With r2SCAN ΔSCF on r2SCAN+rVV10 geometries, we obtain for a surface Hf atom (bonded to 6 O, and to N of the adsorbate; 1.8 Å below the adsorbate-free surface's top heavy atom; one of 2 alike) beside the adsorbed product of the step O-H* + Sb(NMe2)3 → O-Sb(NMe2)2* + HNMe2 on hydroxylated m-HfO2(-111) slab with 2.3 singly coordinated and 2.3 bridge-bonded OH groups per nm² of surface (surface coverage 0.76 nm⁻²) (remark: its lab check passed, but had no case like this; its calibration, in a metal, may not carry over; the product may have lower forms; less sure, as electrons probably drifted into a level that the hole pulls down; less sure for a transition metal in a compound) a BE(Hf 4f7/2) relative to E_vac of the surface prior to adsorption (single-line experimental calibration) of 21.38 eV.